ordered Sn0.5Ge0.5Bi2Te4, two-dimensional (2D) nanosheet, +1.2% biaxial strain in its plane
functional: HSE06@PBE
calculated smallest direct gap: 1.231 eV

ZrS2, two-dimensional (2D) nanosheet, -2% biaxial strain in its plane
functional: HSE06@PBE
calculated smallest direct gap: 2.848 eV

ordered Na0.5Li2.5P (space group P3m1), +2% biaxial strain in the (0001) plane
functional: GW (G0W0 from PBE)
calculated smallest direct gap: 2.614 eV

GeSc2Se2Te2 (space group I-4m2), +2.25% uniaxial strain along [100]
functional: r²SCAN
calculated smallest direct gap: 0.656 eV

1T-HfS2 (space group P-3m1), +1.5% biaxial strain in the (0001) plane
functional: GW (G0W0 from PBE)
calculated smallest direct gap: 2.928 eV

BeZnS2 (space group P3m1), +3% biaxial strain in the (0001) plane, other dimensions held
functional: HSE06@PBE
calculated smallest direct gap: 4.093 eV

monoclinic LiYO2 (space group P21/c)
functional: HSE06@PBE
calculated smallest direct gap: 5.727 eV

HfGeO4 (space group P-4m2)
functional: r²SCAN
calculated smallest direct gap: 1.546 eV